First-principles data

r2SCAN + SOC run on Y3Co4Ga4 in I-43m, #217 finished: magnetic anisotropy constant = 0.039 MJ/m³, magnetic anisotropy energy = 0.012 meV per magnetic atom
r2SCAN + SOC run on GeV(BO3)2 in R-3, #148 finished: magnetic anisotropy constant = 0.035 MJ/m³, magnetic anisotropy energy = 0.020 meV per magnetic atom